compound	case	method	remark	lattice constant a [Å]	cell parameter along the b axis [Å]	cell parameter along the c axis [Å]	cell volume per formula unit [Å³]	max(abs(α − 90°), abs(β − 90°), abs(γ − 90°)) [degrees]
TiO2 in the rutile structure with Ti partially replaced by Al and Ta (1 and 1, respectively, in 8 formula units)	lowest-energy config. found, (110) film strained to match SnO2, s.g. Cm, ideal rutile axes a ≤ b	LDA	not checked against measurements; functionals give different space groups; for one orientation of the dopants	4.567	4.567	3.192	33.19	4.4